Formula; Space group; Theory; Result
Ti₃Co₂Pd; P4/mmm, No. 123; DFT (r2SCAN); E_f -0.4 eV atom⁻¹
CeH₂I₃; P1̄, No. 2; r2SCAN+rVV10; "nearest-neighbour spacing d(H–H) 0.75 Å; nearest-neighbour Ce–I distance 3.14 Å"
CuNiIrS₄; Imma, No. 74; hybrid DFT (HSE06); calculated SOC-corrected band gap 0.00 eV
MnZn₂H₅; Imm2, No. 44; DFT (r2SCAN); "me* (DOS) 2.4 m₀; CB effective density of states at 300 K 9.4e+19 per cm³; spacing of the two lowest CBs 1.14 eV; hole effective mass mp* 2.8 m₀; valence band DOS mass 4.2 m₀; valence band effective density of states Nv at 300 K 2.2e+20 per cm³"
BaMgRhAl₂; P4/mmm, No. 123; DFT (r2SCAN); net magnetic moment μ 0.1 μ_B/atom
double perovskite Sr₂CeIrO₆; -; DFT (r2SCAN); "absorptive part of the interband relative permittivity at 0.5 eV 21; absorptive part of the interband relative permittivity at 0.75 eV 2.1; absorptive part of the interband relative permittivity at 1 eV 0.24; absorptive part of the interband relative permittivity at 1.25 eV 1.1; absorptive part of the interband relative permittivity at 1.5 eV 3.3; absorptive part of the interband relative permittivity at 2 eV 3.8"
RbSrScCl6; P-31c; r2SCAN+rVV10; "nearest-neighbour Sc–Cl distance 2.50 Å; nearest-neighbour Sr–Cl distance 2.88 Å; nearest-neighbour Rb–Cl distance 3.23 Å"
half-Heusler ScAuSn; F4̄3m, No. 216; DFT (r2SCAN); "pressure coefficient of the band gap dE_g/dP 5.7 meV/GPa; calculated slope of Eg versus the natural logarithm of volume -0.58 eV; calculated aV (lowest direct gap) -2.56 eV; K 101 GPa"
Ba₂CeAcSe₄; P2/m, No. 10; r2SCAN+rVV10; "actinium 5f occupation number per atom 0.4; occupied Ac 5f band center relative to the Fermi level -3.75 eV; selenium 4p occupation number per atom 4.9; occupied Se 4p band center relative to the Fermi level -4.10 eV"
Zn3Ga3Al; R-3; DFT (r2SCAN); "reflectance (λ = 450 nm) 90 %; reflectance (λ = 550 nm) 89 %; reflectance (λ = 633 nm) 88 %; reflectance (λ = 650 nm) 88 %"
Ni₅Ir; P6̄2m, No. 189; DFT (r2SCAN); "ρλ figure of merit along the worst transport axis 9.74 ×10⁻¹⁶ Ω m²; current spin polarization 52 %"
Rb₃WF₆; P4/mnc, No. 128; r2SCAN+U; "me* (DOS) 0.32 m₀; CB effective density of states at 300 K 4.6e+18 per cm³; ΔE to next CB (same spin) 1.46 eV; energy distance to the bottom of the conduction band of opposite spin 0.27 eV; hole effective mass mp* 34 m₀; valence band DOS mass 22 m₀"
FeSiO₃; C2/c, No. 15; r2SCAN+U; net magnetic moment μ 0.0 μ_B/atom
Ca₂Cu₆Sb₅; I4/mmm, No. 139; DFT (r2SCAN); "Vzz at the Ca nucleus 0.18 ×10²¹ V/m²; asymmetry parameter η of the Ca EFG tensor 0.00; abs(CQ) for Ca 0.178 MHz; position of the highest-frequency peak in the calcium NQR spectrum 0.038 MHz"
C₁₁H₁₂N₂O₃S; P1̄, No. 2; r2SCAN+rVV10; "effective electron mass at 14° to the a direction 2.8 m₀; electron m* at 14° relative to the c axis 11 m₀; conduction-band effective mass 14° off the ac-plane normal 21 m₀"
Na3Pd3RhO8; C2/m; hybrid DFT (HSE06); "calculated smallest direct band-gap energy Eg,dir 1.45 eV; calculated SOC-corrected band gap 0.92 eV; calculated lowest direct energy gap with spin–orbit effects 1.41 eV"
Ca2InAlF8; P2/m; DFT (r2SCAN); "fluorine 2p occupation number per atom 5.7; barycentre of the filled part of the F 2p band referenced to the valence band edge Ev -5.24 eV"
C9H8N4; P21; hybrid DFT (HSE06); "calculated smallest direct band-gap energy Eg,dir 2.99 eV; calculated SOC-corrected band gap 2.86 eV"
BaCu₂Zn₅; Immm, No. 71; DFT (r2SCAN); "hyperbolic bandwidth 0.00 eV; absorptive part ε2 of the interband dielectric function averaged from 800 to 2500 nm 49"
NaLiPtF₆; P3̄1c, No. 163; DFT (r2SCAN); "calculated smallest direct band-gap energy Eg,dir 3.18 eV; calculated SOC-corrected band gap 2.99 eV"
LiPbScO4; Imma; DFT (r2SCAN); "calculated smallest direct band-gap energy Eg,dir 1.74 eV; calculated SOC-corrected band gap 1.75 eV"
Li₄FeSi₂O₇; Cc, No. 9; r2SCAN+U; "nearest-neighbour Si–O distance 1.61 Å; nearest-neighbour Li–O distance 1.90 Å; nearest-neighbour Fe–O distance 1.99 Å"
C₃H₉N₃O₂; P2₁2₁2₁, No. 19; r2SCAN+rVV10; "average QTAIM charge of C 1.30 e; average QTAIM charge of H 0.30 e; average QTAIM charge of O -1.29 e; average QTAIM charge of N -1.35 e"
Hf₂MoPt; Fm3̄m, No. 225; DFT (r2SCAN); "CIELAB lightness 78; CIELAB a* 2; b* (CIELAB color) 6; CIELAB chroma C* 6"
BaAuGe₃; I4mm, No. 107; DFT (r2SCAN); "absorptive part of the interband relative permittivity at 0.5 eV 34; absorptive part of the interband relative permittivity at 0.75 eV 27; absorptive part of the interband relative permittivity at 1 eV 26; absorptive part of the interband relative permittivity at 1.25 eV 23; absorptive part of the interband relative permittivity at 1.5 eV 23; absorptive part of the interband relative permittivity at 2 eV 21"
Sr2Ir3CuAs4; P-4m2; DFT (r2SCAN); calculated bandgap energy 0.0 eV
Hf₂CoCuGe₂; P3m1, No. 156; DFT (r2SCAN); average volume per atom 16 Å³ per atom
CuScTe₂; P4̄2₁m, No. 113; hybrid DFT (HSE06); "calculated smallest direct band-gap energy Eg,dir 0.99 eV; calculated SOC-corrected band gap 0.69 eV; calculated lowest direct energy gap with spin–orbit effects 0.73 eV"
BaGa₄Sn₁₂; Im3̄, No. 204; DFT (r2SCAN); density of states at the Fermi energy 0.47 per eV per atom
LaAgAu₂Al₂; P3̄m1, No. 164; DFT (r2SCAN); "absorptive part of the interband relative permittivity at 3 eV 11; absorptive part of the interband relative permittivity at 5 eV 7.3"
RhPd3Sn4; Pm; DFT (r2SCAN); calculated bandgap energy 0.0 eV
CsPt(PO4)2; R-3; DFT (r2SCAN); "ρλ figure of merit along the worst transport axis 793 ×10⁻¹⁶ Ω m²; current spin polarization -94 %"